First-principles data

At the DFT-r2SCAN level, the Hf_Si-C_Si associate in quartz (silicon dioxide) in P3221 (charge 0, C1 symmetry, local vibrational mode: the highest of 5, in a phonon gap) (remark: the structure may be metastable in r2SCAN) shows a kinetic energy distribution (KED) fraction for the C atom in the defect of 0.34, a fractional contribution of a nearby oxygen atom to the kinetic energy of the mode (greater of 2 such contributions) of 0.12, a fractional contribution of a nearby oxygen atom to the kinetic energy of the mode (lesser of 2 such contributions) of 0.12, a modal KE fraction (O neighbour, 1.39 Å from defect C) of 0.05, a modal KE fraction (O neighbour, 1.36 Å from defect C) of 0.03 and a modal KE fraction (O neighbour, 1.40 Å from defect C) of 0.03.
At the B3LYP-D4/C-PCM level, the second transition state in the aqueous cleavage of the Si-N bond of Si(OH)3-NH2 (a cluster model of silicon nitride) by water (helped by NH4⁺) (3 further explicit waters, etchant at 1 mol/L, associative path; at this point: 2 H transfers) shows an interatomic distance r(Si-N) for the bond to the departing group of 1.939 Å and an absolute value of the imaginary frequency of 1017 cm^-1.
According to transition-state theory on ωB97M-V//r2SCAN+rVV10 with a CCSD(T) cluster correction, the reaction GeCl2(g) + Cl* → GeCl3* (insertion in a surface bond) at a surface Ge atom next to Ge on Si(001)-(2×1):Cl (lateral cell area of 2.36 nm²) (remark: not checked against measurements) has a log10 of the rate constant in s⁻¹ from the adsorbed state at 800 °C of 8.0 and a log10 of the rate constant in s⁻¹ from the adsorbed state at 1000 °C of 8.6.
According to B2GP-PLYP-D3(BJ)//ωB97X-D3(BJ), the gas-phase dissociation In(vinyl) → In + C2H3 (remark: not checked against measurements) has a bond cleavage energy at 0 K of 2.62 eV.
According to ωB97M-V/SMD//B3LYP-D4 with no outer waters, [Ru(NH2OH)(OH)(H2O)4]⁺ dissolved in water (octahedral, singlet, ligand bound by 1 amine N, protonated at O on N; ligand, in any protonation state: hydroxylamine) has an E_HOMO of -7.676 eV, an energy of the lowest unoccupied molecular orbital (which may be diffuse) of 0.480 eV, an implicit-solvent free energy of solvation of -344.6 kJ/mol and a dipole moment in the center-of-mass frame of 8.61 D.
At the DFT-r2SCAN level, Pd3S in Cmcm (r²SCAN geometry, b < c < a setting) shows a ballistic-limit conductance per cross-sectional area, current crossing the (001) plane of 0.226 ×10¹⁵ S/m², a ballistic-limit conductance per cross-sectional area, current crossing the (100) plane of 0.328 ×10¹⁵ S/m², a ballistic-limit conductance per cross-sectional area, current crossing the (010) plane of 0.191 ×10¹⁵ S/m², a ballistic-limit conductance per cross-sectional area, current crossing the (110) plane of 0.264 ×10¹⁵ S/m², a ballistic-limit conductance per cross-sectional area, current crossing the (101) plane of 0.272 ×10¹⁵ S/m² and a ballistic-limit conductance per cross-sectional area, current crossing the (011) plane of 0.201 ×10¹⁵ S/m².
According to PBEsol ΔSCF on r2SCAN+rVV10 geometries, a B atom (in BCl2; bonded to 2 Cl, and to Si of the surface) of reacted BCl3 (split into BCl2 (on Si) and Cl (on Si)) on clean (100) surface of silicon with p(2×2) ordering of buckled dimers (adsorbed at a surface density of 0.85 × 10¹⁴ per cm²) (remark: not checked against measurements; other products may be lower; less sure, as electrons probably drifted into a level that the hole pulls down) has a B 1s binding energy shift relative to B bonded to 3 Cl in gas-phase BCl3 of -3.77 eV.
At the rev-vdW-DF2//r2SCAN+rVV10 level, the reaction MoCl5 → MoCl4* + Cl* at a full inhibitor layer of butylphosphonic acid (bound by BuPO3H2 + OH* → PC4H10O3* + H2O; 1.4 per nm²), less one molecule per cell, on amorphous WO3 with 4.1 OH/nm² (model of the native oxide on W) (slab cell with a surface area of 1.46 nm²) (remark: not checked against measurements; one patch of a glass that a learned potential made) shows a reaction energy to the adsorbed products, relative to the separated reactants of -0.81 eV.
According to transition-state theory on r2SCAN+rVV10, an isolated Au adatom on the bare GaN(10-10) surface (remark: this method missed its lab check on barriers) has a rate constant k_hop(25 °C) per path, easiest direction of 29000 s⁻¹, a rate constant k_hop(100 °C) per path, easiest direction of 1.3e+06 s⁻¹, a rate constant k_hop(250 °C) per path, easiest direction of 1e+08 s⁻¹ and a rate constant k_hop(400 °C) per path, easiest direction of 1.1e+09 s⁻¹.
At the r2SCAN-D4//ωB97X-D3(BJ) level, the gas-phase dissociative ionization e⁻ + PtCp(OH) → Pt(OH)⁺ + Cp + 2 e⁻ (remark: not checked against measurements) shows an E_th (thermochemical, 0 K) of 12.72 eV.
According to DFT-r2SCAN, an In atom (bonded to 5 O; 2.89 Å from the defect) at interstitial H (charge -1; as a hydroxyl; nearest metals Ga at 2.4 Å, In at 2.6 Å, Zn at 2.7 Å, In at 2.7 Å and In at 2.9 Å) in amorphous In-Ga-Zn oxide (In:Ga:Zn = 3:1:2) (remark: such values missed their lab check, which had only other elements; a learned potential made the glass; metals trap two of the electrons, and in HSE06 such forms are almost never as stable as charge +1; includes a lasting rearrangement of the glass) has a ¹¹⁵In C_Q of -206 MHz and an asymmetry parameter of the nuclear quadrupole interaction of 0.83.
At the vdW-DF2 level, NH2 adsorbed on bare θ-TaN(0001), ending in Ta (coverage 1.12 per nm², intact) (remark: the surface is metastable, as it has a lower form; at best metastable, as a reacted form is lower in r2SCAN+rVV10) shows a closest bonding distance of adsorbate N to surface Ta of 2.21 Å.
At the ωB97M-V//ωB97X-D3(BJ) level, gaseous PH(NMe2) (name: (dimethylamido)hydridophosphorus) shows a contribution of phosphorus 3p atomic orbitals to the molecular orbital that loses an electron on vertical ionization of 69 %, a contribution of nitrogen 2p atomic orbitals to the molecular orbital that loses an electron on vertical ionization of 24 %, a contribution of hydrogen 1s atomic orbitals to the molecular orbital that loses an electron on vertical ionization of 4 % and a √⟨r²⟩ of the orbital emptied upon vertical ionization of 1.7 Å.
According to ωB97M-V//ωB97X-D3(BJ), the gas-phase ion-pair formation e⁻ + TaO(OMe)2 → TaO(OMe)⁺ + OCH3⁻ + e⁻ (remark: not checked against measurements) has an E_th (thermochemical, 0 K) of 10.84 eV.
At the ωB97M-V//ωB97X-D3(BJ) level, F⁺ fragment ion production via e⁻ + CoF(OH) → Co(OH) + F⁺ + 2e⁻ in the gas phase (remark: not checked against measurements; spin-contaminated) shows an E_th (thermochemical, 0 K) of 22.75 eV.
According to DFT-r2SCAN, an O atom (bonded to 3 In; 3.69 Å from the defect) at interstitial H (charge -1; as H on metal; nearest metals Ga at 1.9 Å, In at 2.0 Å, Zn at 2.5 Å, In at 3.0 Å and In at 3.1 Å) in a-In–Ga–Zn–O with cation ratio In:Ga:Zn = 2:1:1 (remark: not checked against measurements; a learned potential made the glass; usually not the lowest form at this charge; without the cell's charged background, about 0.2 eV higher per unit of positive charge; with the core hole its sign may differ) has an O 1s XPS binding energy shift (initial-state approximation) referenced to the mean of all O sites in the defect-free film of -0.16 eV and an O 1s BE shift (initial state only, same atom, defective minus pristine) of -0.11 eV.